{"formula": "scheelite-type YVO4", "case": "copper-on-vanadium substitution, 1 in 4", "xc": "PBEsol+DMFT", "largest long-lived d-shell local moment in the paramagnetic state [μB]": 0.023, "largest equal-time local magnetic moment of any d shell [μB]": 0.807}
{"formula": "BaSr2CaTe4", "sg": "P2/m", "case": "Cl substituting for Te (next to 2 Ba, 1 Ca and 3 Sr), 1 in 16", "xc": "mBEEF", "calculated largest Eg near the Fermi energy [eV]": 2.386, "calculated energy gap between occupied and unoccupied states [eV]": 0.000}
{"formula": "Y6Sb2As3Te", "sg": "No. 2", "case": "molybdenum-on-antimony substitution, 1 in 6", "xc": "DFT-PBEsol", "electronic density of states near the Fermi level (within about 0.4 eV) [states/eV per atom]": 0.333, "spin polarization around the Fermi energy [%]": -2.36, "maximum spin magnetic moment on a single atom [μB]": 0.555}
{"formula": "SrCu2As2", "case": "(100) film, about 11 Å thick (on the ordered crystal's own axes), with Pd for the outermost Cu", "xc": "DFT-HSE06", "calculated electronic band gap [eV]": 0.00}
{"formula": "Sb6S3Se2Te4", "sg": "No. 8", "xc": "r2SCAN+D3(BJ)", "conduction-band effective mass [m_e]": 0.16}
{"formula": "Nb3MoN4", "sg": "P-6m2", "xc": "TM", "electronic density of states near the Fermi level (within about 0.4 eV) [states/eV per atom]": 0.339}
{"formula": "RuBiAs(010) surface", "sg": "No. 14", "case": "6.4 Å film", "xc": "DFT-HSE06", "remark": "doubtful: it includes the strain energy of another functional's geometry", "surface energy [J m⁻²]": 0.93}
{"formula": "ordered CuAl0.25Ga0.75Te2", "sg": "No. 5", "xc": "SevenNet-0 (machine-learned potential)", "average volume per atom [Å3/atom]": 28.1}
{"formula": "Fe3Co5Pt", "sg": "No. 44", "xc": "DFT-r2SCAN", "remark": "doubtful: the cell and its end members may not have kept one structure", "ΔH_mix relative to Co8Pt (I4/mmm) and Fe8Pt (I4/mmm) [meV per atom]": 17.23}
{"formula": "Pd7InSb2", "sg": "No. 139", "case": "neutral missing antimony atom, 30-atom cell, from the pure elements", "xc": "r2SCAN+SOC", "remark": "doubtful: it includes the strain energy of another functional's geometry", "formation energy E_f [eV]": 2.98}
{"formula": "YZrAs", "sg": "P4/nmm", "xc": "DFT-PBEsol", "C33 [GPa]": 195.7, "C44 [GPa]": 61.03, "Voigt-Reuss-Hill Poisson ratio ν_VRH": 0.275, "polycrystalline longitudinal sound velocity [km/s]": 5.126, "shear sound speed (polycrystalline) [km/s]": 2.856, "Debye temperature from elastic constants [K]": 339.8}
{"formula": "W2Mo(001) surface", "sg": "No. 63", "case": "11.1 Å film", "xc": "DFT-PBEsol", "workfunction [eV]": 4.76}
{"formula": "SrLa2HfO6", "sg": "No. 146", "case": "neutral missing strontium atom, 40-atom cell", "xc": "r2SCAN+rVV10", "total magnetization of the cell [μB]": 2, "maximum spin magnetic moment on a single atom [μB]": 0.298}
{"formula": "Ti3Ir(110) surface", "sg": "No. 225", "case": "8.8 Å film", "xc": "DFT-PBEsol", "workfunction [eV]": 4.34}
{"formula": "CaRhSb2", "sg": "P4/nmm", "case": "(100) surface, 6.5 Å film", "xc": "vdW-DF3-opt1", "remark": "doubtful: it includes the strain energy of another functional's geometry", "surface energy [J m⁻²]": 0.99}
{"formula": "GaAl2P2Sb", "sg": "No. 119", "case": "mercury-on-gallium substitution, 1 in 5", "xc": "DFT-r2SCAN", "ΔE_sub [eV]": 1.56}